| formula | symmetry | system | method | remark | result | observed |
|---|---|---|---|---|---|---|
| neighborite (sodium magnesium trifluoride) | - | V_F⁰ (3-fold site), 40-atom simulation cell | GGA-PBEsol | - | total spin magnetic moment of the cell 1 μ_B; max. atomic spin moment ms 0.019 μ_B | - |
| Mg₃Au | P6₃/mmc | - | GGA-PBE | - | DOS within ~0.2 eV of EF 0.309 states/eV per atom | - |
| Ga₃AlAs₂PSb | Pm | - | GGA-PBEsol | doubtful | directionally averaged hole effective mass (harmonic mean) 0.291 m0 | - |
| ordered Cd₀.₅Zn₀.₅O | P3m1 | Al_Zn (site 2 of 3), 1 out of 9 | GGA-PBE | - | cell parameter a 3.408 angstrom; lattice constant c 17.25 angstrom; average distance from the dopant site to its 4 nearest neighbors 1.837 angstrom; relative variation of the volume per atom -0.518 % | - |
| InGaS3 | R32 | Zn substituting for Ga, 1 in 6 | DFT-LDA | - | theoretical HOMO-LUMO energy gap ΔEHL 0.000 eV | - |
| CuPt-ordered InAlP2 | R3m | (11-20) surface, 10.1 Å film | HSE06@PBE | - | ionisation energy 5.86 eV | - |
| CuSnO2 | P4mm | sheet, 2 layers | DFT-LDA | doubtful | vacuum work function 4.94 eV | - |
| Al2TeSe | P63mc | P substituting for Se, 1 in 8 | DFT-LDA | doubtful: the moment doesn't fit the electron count, so bands are partly filled on this k-mesh | total spin magnetic moment of the cell 0.555 μ_B; max. atomic spin moment ms 0.046 μ_B | - |
| 4H-zinc(II) selenide | - | - | r²SCAN | - | cell parameter a 4.002 angstrom; lattice constant c 13.11 angstrom; density 5.271 g cm⁻³; mean nearest-neighbour distance 2.452 angstrom; shortest interatomic distance d_min 2.451 angstrom | ZnSe (F-43m): density 5.27 g/cm³ (300 K) |
| titanium(II) sulfide(112̄0) slab | P6̄m2 | slab thickness = 6.4 Å | GGA-PBEsol | - | mean nearest-neighbour distance 2.392 angstrom; z_max − z_min of the slab's atomic positions 5.205 angstrom; shortest interatomic distance d_min 2.365 angstrom | - |
| RuOCl₂ | Immm | two-dimensional crystal, 3-layer slab | PBE+D3(BJ) | - | vacuum work function 5.70 eV | - |
| TiSi2-type titanium digermanide(001) slab | - | slab thickness = 6.6 Å | GGA-PBEsol | - | vacuum work function 4.18 eV | - |